{"compound": "HfZrO4", "space_group": "Pc", "system": "C on O's site next to Y on Hf's site, an ordered alloy, in its lowest form at each charge", "method": "HSE06", "remark": "its two charges lie on unlike sites or axes; a charge isn't stable at this strain; not checked against measurements", "transition level above the valence band top at +2% biaxial strain in the (001) plane (+1/-1) [eV]": 3.471}